Calculated properties

rhombohedral Sb2Se3, neutral point defect V_Sb, 35-atom supercell, Se-rich conditions by SevenNet-l3i5 (machine-learned potential) (remark: doubtful: it includes the strain energy of another functional's geometry) => formation energy E_f 0.12 eV
TaPbSe2 [P-6m2], (11-20) surface, 3.5 Å film by PBEsol (remark: doubtful: it includes the strain energy of another functional's geometry) => specific surface energy 0.89 J/m^2
BiTeI, point defect Si_Bi in a sheet, doped with 25% silicon, biaxially strained in-plane by +0.75% by PBE+D3(BJ) (remark: doubtful) => ionisation energy 5.17 eV
Ga4PAs2Sb [Cm] by PBE => wavenumber of the lowest-lying optical phonon at the Brillouin zone centre (negative if imaginary) 50.95 cm⁻¹
Ga5P2N2As [Cm] by LDA => electronic density of states near the Fermi level (within about 0.4 eV) 0.033 states/eV per atom
2H-SnS2 [P-3m1], atomically thin sheet, 2-layer stack by LDA => cleavage energy E_cl 0.17 J/m^2
GaAl2Sb3 [P3m1], (11-20) surface plane, slab thickness = 8.7 Å by LDA => EA 4.25 eV
MoReS4 [Pmma], atomically thin sheet, 2-layer stack by rev-vdW-DF2 => electronic density of states near the Fermi level (within about 0.2 eV) 0.502 states/eV per atom
SnSi3CGe3 [Pmm2], neutral point defect Si_Sn, simulation box of 32 atoms by r2SCAN => average outward displacement of the defect's nearest neighbors -0.178 Å, largest host-atom relaxation distance 0.184 Å
CuPt-ordered In0.5Ga0.5As by HSEsol => theoretical widest gap in the density of states around E_F 0.537 eV, theoretical ε(lowest unoccupied) − ε(highest occupied) 0.537 eV; vs expt.: In0.5Ga0.5As (alloy, F-43m): band gap 0.72 eV (polycrystal, 300 K, direct, n = 5e16 to 2.5e18 cm-3, photoconductivity)
NbSi2 [P3212], neutral point defect V_Nb, simulation box of 27 atoms by r2SCAN => average outward displacement of the defect's nearest neighbors -0.062 Å, largest host-atom relaxation distance 0.158 Å
TiHf2NbC4 [C2/m], (010) surface plane, slab thickness = 4.8 Å by PBEsol => average nearest-neighbor distance ⟨d_NN⟩ 2.167 Å, slab thickness between the outermost nuclei 3.167 Å, separation of the closest pair of atoms 2.127 Å